First-principles data

As4 Ni1 Pd3 Y4 (#6) | SevenNet-l3i5 (machine-learned potential) | ΘD (elastic): 283.4 K
LaAu2ZnAl (F222) | DFT-r2SCAN | ΘD (elastic): 158.2 K
Pt4NiAu (P4/mmm) | DFT-PBEsol | ΘD (elastic): 255.3 K
Hf2ZrO (Pnna) | DFT-PBEsol | ΘD (elastic): 357.4 K
Co1 Si2 Ta2 (#12) | DFT-PBEsol | ΘD (elastic): 442.5 K
V5InB2 (Immm) | DFT-r2SCAN | ΘD (elastic): 489.2 K
Ba1 Ga1 Ge1 Pt1 Sn1 (#39) | DFT-PBEsol | ΘD (elastic): 248.2 K
Ge4 Hf4 Ni1 (#12) | DFT-PBEsol | ΘD (elastic): 349.8 K
BaLa3 (R-3m) | DFT-PBEsol | ΘD (elastic): 148.1 K
Ge1 Mg2 O6 Si1 (#8) | DFT-PBEsol | ΘD (elastic): 500.4 K
C5 O1 Zr6 (#12) | DFT-PBEsol | ΘD (elastic): 710.9 K
C1 Y3 (#71) | DFT-HSE06 | ΘD (elastic): 330.8 K
Hg1 Mg1 Pb2 S2 Se2 (#10) | DFT-r2SCAN | ΘD (elastic): 202.2 K
NaLiMnI4 (I-4) | DFT-PBEsol | ΘD (elastic): 70.50 K
Mn4Co3CuZn8 (Fmmm) | SevenNet-0 (machine-learned potential) | ΘD (elastic): 300.5 K
Au1 Ba3 (#166) | DFT-PBEsol | ΘD (elastic): 95.24 K
Ba4Au3 (C2/m) | DFT-HSE06 | ΘD (elastic): 108.6 K
Cl2 I2 In2 Rb1 Tl1 (#10) | DFT-r2SCAN | ΘD (elastic): 110.5 K
Al1 Cr1 Fe1 W1 (#216) | DFT-PBEsol | ΘD (elastic): 485.6 K
Nb1 O8 Sc2 Ta1 (#71) | MACE-MPA-0 (machine-learned potential) | ΘD (elastic): 568.0 K
Au3Al3Se5S (Cm) | DFT-r2SCAN | ΘD (elastic): 223.4 K
Ta3W (P4/mmm) | EAM (force field) | ΘD (elastic): 280.9 K
Cl2 F2 H1 Na5 (#12) | SevenNet-0+D3(BJ) (machine-learned potential) | ΘD (elastic): 379.9 K
Br3 Cl1 Fr1 K2 Rb1 (#6) | DFT-r2SCAN | ΘD (elastic): 140.8 K
NbRhAl2 (Cmmm) | DFT-r2SCAN | ΘD (elastic): 493.9 K
Ag6 Pt2 Ta1 (#71) | PET-OMAD-S (machine-learned potential) | ΘD (elastic): 236.3 K
Sc6Ru5 (Immm) | DFT-r2SCAN | ΘD (elastic): 302.1 K
MgFe3O5 (Cmcm) | PET-OMat-S (machine-learned potential) (remark: not the ground state) | ΘD (elastic): 518.0 K
Cd1 Ge1 S4 Tl2 (#121) | DFT-PBEsol | ΘD (elastic): 164.5 K
Fe3In2Si3 (P-1) | SevenNet-0 (machine-learned potential) | ΘD (elastic): 304.5 K
Cu7 Rh3 (#12) | DFT-PBEsol | ΘD (elastic): 352.4 K
Mn4CoCu3Zn8 (Fmmm) | SevenNet-0 (machine-learned potential) (remark: doubtful: it relaxed to a cell whose proportions differ from the given one's by over 8%) | ΘD (elastic): 229.8 K